HfNbW2Si4 (Pmm2) by PBE => enthalpy of formation -0.21 eV/atom
Ba2NbRuO6 (Fm-3m) by PBEsol (remark: doubtful: it includes the strain energy of another functional's geometry) => enthalpy of formation -2.50 eV/atom
SnGeSSe (R3m) by PBE => enthalpy of formation -0.31 eV/atom
CaCo2ZrO6 (P4/mmm) by PBE (remark: doubtful: it includes the strain energy of another functional's geometry) => enthalpy of formation -1.98 eV/atom
ordered ZnSi₀.₅Ge₀.₅N₂ (#7) by LDA => enthalpy of formation -0.86 eV/atom
PbPdS2 (Imma) by PBEsol => enthalpy of formation -0.43 eV/atom
NaLaTa₂O₇ (#123) by PBE (remark: doubtful: it includes the strain energy of another functional's geometry) => enthalpy of formation -2.93 eV/atom
ScB₃N₄ (#25) by LDA (remark: doubtful: it includes the strain energy of another functional's geometry) => enthalpy of formation -0.72 eV/atom